Computed values

Task: estimate the ωB97X-D3(BJ) result for the gas-phase ligand exchange Sn(N(CH3)2)4 + Si2H6 → SnH(N(CH3)2)3 + CH3N(CH3)SiH2SiH3.
Answer: R_Sn–N (reacting bond in reactant 1) 2.01 angstrom, Mayer bond order of the reacting Sn-N bond in the first reactant 0.87, Hirshfeld charge of Sn in the first reactant 0.66 e, length of the silicon–hydrogen bond that reacts in the second reactant 1.49 angstrom, Si-H Mayer BO (reacting bond, reactant 2) 0.95 and net atomic charge of the reacting Si in reactant 2 by Hirshfeld partitioning 0.2 e